{"formula": "polar orthorhombic (Pca21) Hf0.5Zr0.5O2 with Zn on 3.12% of the cation sites and compensating vacancies on 1.56% of the O sites", "case": "stress-free, one quasi-random Zr16Hf15ZnO63 cell, lowest unconstrained path found for polarization reversal in 32 formula units", "xc": "DFT (r2SCAN)", "remark": "not checked against measurements", "barrier height for polarization switching [meV per formula unit]": 39.1}
{"formula": "Pca21-phase ZrO₂ doped with 6.25% La and 3.12% Ce (cation-site basis) and containing 1.56% compensating O vacancies (O-site basis)", "case": "stress-free, one quasi-random Zr29La2CeO63 cell, uniform polarization reversal with the polar and spacer layers swapping roles", "xc": "DFT-PBEsol", "remark": "not checked against measurements", "barrier height for polarization switching [meV per formula unit]": 30.3, "energy of the polarization-reversed state with respect to the starting state, for a fixed dopant arrangement [meV per formula unit]": 16.6, "half of the polarisation reversal 2P_s along the c-axis [μC/cm²]": 44.3}
{"formula": "Al:HfO₂ (polar Pca2_1, 12.5% cation substitution, dopants clustered on adjacent sites, compensating vacancies on 3.12% of O sites)", "case": "stress-free, Hf28Al4O62 cell, uniform polarization reversal with the polar and spacer layers swapping roles", "xc": "DFT-PBEsol", "remark": "not checked against measurements", "barrier height for polarization switching [meV per formula unit]": 71.5, "energy of the polarization-reversed state with respect to the starting state, for a fixed dopant arrangement [meV per formula unit]": 31.0, "half of the polarisation reversal 2P_s along the c-axis [μC/cm²]": 45.4}
{"formula": "layer-doped Pca21 HfO₂ (Al cation fraction 6.25%, adjacent cation planes parallel to the ab plane filled in succession, charge compensated by vacancies on 1.56% of the O sublattice)", "case": "stress-free, Hf30Al2O63 cell, uniform polarization reversal with oxygen crossing the cation planes, through Pbcm", "xc": "DFT (LDA)", "remark": "not checked against measurements", "barrier height for polarization switching [meV per formula unit]": 135.4, "energy of the polarization-reversed state with respect to the starting state, for a fixed dopant arrangement [meV per formula unit]": -0.1, "half of the polarisation reversal 2P_s along the c-axis [μC/cm²]": 69.0}
{"formula": "HfO₂ in the polar orthorhombic Pca2_1 structure with Si replacing 6.25% of the cations, the dopants filling adjacent (001) cation planes of the polar phase in turn", "case": "stress-free, Hf30Si2O64 cell, lowest unconstrained path found for polarization reversal in 32 formula units", "xc": "r2SCAN+rVV10", "remark": "not checked against measurements", "barrier height for polarization switching [meV per formula unit]": 16.1}
{"formula": "polar orthorhombic HfO₂ (space group 29) with a cation-site Ce fraction of 6.25%", "case": "(111) film at -1% biaxial strain, one quasi-random Hf30Ce2O64 cell, uniform polarization reversal through the tetragonal structure", "xc": "DFT-PBEsol", "remark": "not checked against measurements", "barrier height for polarization switching [meV per formula unit]": 67.4, "energy of the polarization-reversed state with respect to the starting state, for a fixed dopant arrangement [meV per formula unit]": 5.6, "half of the polarisation reversal 2P_s along the c-axis [μC/cm²]": 53.7}
{"formula": "polar Pca2₁ phase of HfO₂ with 6.25 cat.% Y and F on 3.12% of anion sites", "case": "stress-free, one quasi-random Hf30Y2O62F2 cell, uniform polarization reversal with oxygen crossing the cation planes, through Pbcm", "xc": "DFT (LDA)", "remark": "not checked against measurements", "barrier height for polarization switching [meV per formula unit]": 153.7, "energy of the polarization-reversed state with respect to the starting state, for a fixed dopant arrangement [meV per formula unit]": -0.1, "half of the polarisation reversal 2P_s along the c-axis [μC/cm²]": 65.6}
{"formula": "wurtzite Al0.67Sc0.33N with La on 8.33% of the cation sites", "case": "(0001) film at +1% biaxial strain, one quasi-random Al28Sc16La4N48 cell, lowest unconstrained path found for polarization reversal in 48 formula units", "xc": "DFT-PBEsol", "remark": "not checked against measurements", "barrier height for polarization switching [meV per formula unit]": 57.7}
{"formula": "polar orthorhombic (Pca21) HfO₂ with Ca on 3.12% of the cation sites and compensating vacancies on 1.56% of the O sites", "case": "(001) film at -1% biaxial strain, one quasi-random Hf31CaO63 cell, uniform polarization reversal through the tetragonal structure", "xc": "DFT (LDA)", "remark": "not checked against measurements", "barrier height for polarization switching [meV per formula unit]": 60.9, "energy of the polarization-reversed state with respect to the starting state, for a fixed dopant arrangement [meV per formula unit]": 18.1, "half of the polarisation reversal 2P_s along the c-axis [μC/cm²]": 54.6}
{"formula": "wurtzite GaN with Sc on 33.3% of the cation sites", "case": "(0001) film at +2% biaxial strain, one quasi-random Ga32Sc16N48 cell, uniform polarization reversal through the layered hexagonal structure", "xc": "DFT-PBEsol", "remark": "not checked against measurements", "barrier height for polarization switching [meV per formula unit]": 200.3, "energy of the polarization-reversed state with respect to the starting state, for a fixed dopant arrangement [meV per formula unit]": 0.6}
{"formula": "Ga₀.₇₅Sc₀.₂₅N (wurtzite), Gd content 2.08% of cation sites", "case": "stress-free, one quasi-random Ga35Sc12GdN48 cell, uniform polarization reversal through the layered hexagonal structure", "xc": "r2SCAN+rVV10", "remark": "not checked against measurements", "barrier height for polarization switching [meV per formula unit]": 261.3, "energy of the polarization-reversed state with respect to the starting state, for a fixed dopant arrangement [meV per formula unit]": 5.3}
{"formula": "w-Zn₀.₆₇Mg₀.₃₃O containing uncompensated V_O at 6.25% of the O sites", "case": "stress-free, one quasi-random Zn32Mg16O45 cell, uniform polarization reversal through the layered hexagonal structure", "xc": "DFT (LDA)", "remark": "not checked against measurements", "barrier height for polarization switching [meV per formula unit]": 66.9, "energy of the polarization-reversed state with respect to the starting state, for a fixed dopant arrangement [meV per formula unit]": 0.4, "half of the polarisation reversal 2P_s along the c-axis [μC/cm²]": 86.0}
{"formula": "polar orthorhombic (Pca21) HfO2 with Ce on 12.5% of the cation sites, with the dopants filling adjacent cation planes in turn, normal to the polar phase's a axis", "case": "stress-free, Hf28Ce4O64 cell, lowest unconstrained path found for polarization reversal in 32 formula units", "xc": "DFT (LDA)", "remark": "not checked against measurements", "barrier height for polarization switching [meV per formula unit]": 54.7}
{"formula": "polar orthorhombic (Pca21) HfO₂ with Ba on 3.12% of the cation sites and compensating vacancies on 1.56% of the O sites", "case": "(111) film at -2% biaxial strain, one quasi-random Hf31BaO63 cell, uniform polarization reversal through the tetragonal structure", "xc": "DFT (LDA)", "remark": "not checked against measurements; the tetragonal structure is no minimum here, so the path may pass by others", "barrier height for polarization switching [meV per formula unit]": 84.6, "energy of the polarization-reversed state with respect to the starting state, for a fixed dopant arrangement [meV per formula unit]": 70.6, "half of the polarisation reversal 2P_s along the c-axis [μC/cm²]": 56.0}
{"formula": "polar orthorhombic ZrO₂ (space group 29) with a cation-site Si fraction of 6.25%", "case": "(001) film at -1% biaxial strain, one quasi-random Zr30Si2O64 cell, uniform polarization reversal through the tetragonal structure", "xc": "DFT-PBEsol", "remark": "not checked against measurements", "barrier height for polarization switching [meV per formula unit]": 31.1, "energy of the polarization-reversed state with respect to the starting state, for a fixed dopant arrangement [meV per formula unit]": 17.4, "half of the polarisation reversal 2P_s along the c-axis [μC/cm²]": 48.0}
{"formula": "GaN (wurtzite), Nd content 16.7% of cation sites", "case": "stress-free, one quasi-random Ga40Nd8N48 cell, lowest unconstrained path found for polarization reversal in 48 formula units", "xc": "r2SCAN+rVV10", "remark": "not checked against measurements", "barrier height for polarization switching [meV per formula unit]": 82.9}
{"formula": "wurtzite GaN", "case": "stress-free, lowest unconstrained path found for polarization reversal in 48 formula units", "xc": "DFT-PBEsol", "remark": "not checked against measurements", "barrier height for polarization switching [meV per formula unit]": 118.5}
{"formula": "polar orthorhombic (Pca21) HfO2 with Nb on 6.25% of the cation sites and N on 3.12% of the anion sites", "case": "stress-free, one quasi-random Hf30Nb2O62N2 cell, uniform polarization reversal with the polar and spacer layers swapping roles", "xc": "DFT (r2SCAN)", "remark": "not checked against measurements", "barrier height for polarization switching [meV per formula unit]": 53.7, "energy of the polarization-reversed state with respect to the starting state, for a fixed dopant arrangement [meV per formula unit]": 0.6, "half of the polarisation reversal 2P_s along the c-axis [μC/cm²]": 52.7}
{"formula": "polar Pca2₁ phase of HfO₂ with 3.12 cat.% Nb and N on 1.56% of anion sites", "case": "stress-free, one quasi-random Hf31NbO63N cell, uniform polarization reversal through the tetragonal structure", "xc": "HSE06 on r2SCAN+rVV10 geometries", "remark": "not checked against measurements", "barrier height for polarization switching [meV per formula unit]": 76.5}
{"formula": "wurtzite Al0.75Sc0.25N with In on 8.33% of the cation sites", "case": "stress-free, one quasi-random Al32Sc12In4N48 cell, lowest unconstrained path found for polarization reversal in 48 formula units", "xc": "DFT-PBEsol", "remark": "not checked against measurements", "barrier height for polarization switching [meV per formula unit]": 72.8}
{"formula": "AlN (wurtzite), Yb content 33.3% of cation sites", "case": "stress-free, one quasi-random Al32Yb16N48 cell, uniform polarization reversal through the layered hexagonal structure", "xc": "DFT (LDA)", "remark": "not checked against measurements", "barrier height for polarization switching [meV per formula unit]": 140.1, "energy of the polarization-reversed state with respect to the starting state, for a fixed dopant arrangement [meV per formula unit]": 1.8, "half of the polarisation reversal 2P_s along the c-axis [μC/cm²]": 107.8}
{"formula": "wurtzite Al0.67Sc0.33N with Mg on 12.5% of the cation sites and compensating vacancies on 4.17% of the N sites", "case": "stress-free, one quasi-random Al26Sc16Mg6N46 cell, lowest unconstrained path found for polarization reversal in 48 formula units", "xc": "DFT (r2SCAN)", "remark": "not checked against measurements; its saddle is one of uniform reversal", "barrier height for polarization switching [meV per formula unit]": 16.2}
{"formula": "Pca2_1 HfO₂:V with 12.5% V and 3.12% charge-compensating vacancies, both on the cation sublattice", "case": "stress-free, one quasi-random Hf27V4O64 cell, uniform polarization reversal with the polar and spacer layers swapping roles", "xc": "DFT (r2SCAN)", "remark": "not checked against measurements", "barrier height for polarization switching [meV per formula unit]": 45.9, "energy of the polarization-reversed state with respect to the starting state, for a fixed dopant arrangement [meV per formula unit]": 26.1, "half of the polarisation reversal 2P_s along the c-axis [μC/cm²]": 41.8}
{"formula": "AlN (wurtzite), Gd content 16.7% of cation sites", "case": "(0001) film at +3% biaxial strain, one quasi-random Al40Gd8N48 cell, uniform polarization reversal through the layered hexagonal structure", "xc": "HSE06 on r2SCAN+rVV10 geometries", "remark": "not checked against measurements", "barrier height for polarization switching [meV per formula unit]": 255.7}